First-principles data

Within r2SCAN with semicore states, an O atom (bonded to 3 In and 1 Ga at 1.83 to 2.58 Å) in a-InGaZnO (In:Ga:Zn = 2:1:1) (defect-free quenched configuration #5) (remark: such values missed their lab check; a learned potential made the glass) is found to have a quadrupole coupling C_Q of ¹⁷O of 3.72 MHz.
Within LAK on r2SCAN geometries, an O atom (bonded to 4 In at 2.14 to 2.28 Å) (the lower in coupling of 2 such) in In2O3 with an amorphous structure (defect-free quenched configuration #3) (remark: such values missed their lab check; a learned potential made the glass) is found to have a quadrupole coupling C_Q of ¹⁷O of -2.96 MHz.